{"compound": "CH3C(C)NH adsorbed on Rh(111)", "method": "rev-vdW-DF2", "shortest bond from adsorbate C to surface Rh [Å]": 1.97, "shortest bond from adsorbate N to surface Rh [Å]": 2.05, "longest C-C bond length within the adsorbate [Å]": 1.49, "C-H bond length within the adsorbate [Å]": 1.10, "C-N bond length within the adsorbate [Å]": 1.32, "N-H bond length within the adsorbate [Å]": 1.02}